DFT results

Compound; Case; Method; Work function φ [eV]
Heusler ScPd2In; (110) facet, thickness t = 4.6 Å; WC; 3.7